First-principles data

At the MACE-MPA-0 (machine-learned potential) level, tetragonal HfMnAu₄ intermetallic (P4/mmm) (remark: without LO-TO splitting) shows an ω_max(Γ) of 182 cm-1. At the PET-OMat-S (machine-learned potential) level, orthorhombic Nb₃Pb intermetallic (Cmcm) (remark: without LO-TO splitting) shows an ω_max(Γ) of 215 cm-1. At the HSE06 level, tetragonal LaNi₂Ga₂ intermetallic (I4/mmm) (fixed LaAg₂Ga₂ cell) (remark: without LO-TO splitting) shows an ω_max(Γ) of 200 cm-1. According to HSE06, MgLa2Y (P4/mmm) (remark: without LO-TO splitting) has an ω_max(Γ) of 182 cm-1.